Computed values

LiInAs (P-3m1); MS2 (remark: doubtful: it includes the strain energy of another functional's geometry); energy of formation: -0.4 eV/atom
InCdPSe (R3m); HSE06; theoretical band gap: 1.3 eV
Cu3AsTe2Se2 (C2); HSE06; density of states within about 0.2 eV of the Fermi level: 0.098 states/eV per atom
ScCsGeBr6 (P312), under an applied pressure of 1 GPa; PBEsol; theoretical smallest direct gap: 2.628 eV
Ca2La2Ru (P4/mmm); r²SCAN+SOC; density of states within about 0.4 eV of the Fermi level: 0.906 states/eV per atom
PtPd2K2Te4 (C2/m); PET-OMAD-S (machine-learned potential) (remark: doubtful: the cell and its end members may not have kept one structure); energy of mixing from K2Pt3Te4 and K2Pd3Te4 in the Fmmm structure: -0.820 meV/atom
ScCsS2 (R-3m); PET-OMat-S (machine-learned potential); shear modulus (Hill average): 27.15 GPa; Young's modulus (Hill average): 68.18 GPa; elastic constant C11: 83.81 GPa; elastic constant C12: 27.10 GPa; elastic constant C13: 24.24 GPa; elastic constant C33: 100.2 GPa
HfNb2Mo3 (Cmmm); LDA; density of states within about 0.2 eV of the Fermi level: 0.924 states/eV per atom